SnPbSe2 (tin lead selenide) (#166), biaxial ε_∥ = -1.2%, (10-10) plane; HSEsol (remark: doubtful: the step to a band edge, which was taken from another method's bands, may not hold here); theoretical band gap: 0.00 eV
Ti3C2F (#115); PBE; theoretical band gap: 0.00 eV
Cd4HgSe2Te3 (#44); r2SCAN; theoretical band gap: 0.62 eV
PbCaHfZrO6 (#216); PBEsol; theoretical band gap: 3.04 eV
GaP (gallium phosphide) (#194); r2SCAN; theoretical band gap: 0.90 eV [experiment: GaP (sphalerite): band gap 2.3 eV]
Au4Ga4Se6TeS (#38); PBE; theoretical band gap: 0.63 eV
InAl2As3 (indium aluminum arsenide) (#36); PBE; theoretical band gap: 0.99 eV
TiVCN (#123), fixed TiNbCN cell; r2SCAN; theoretical band gap: 0.00 eV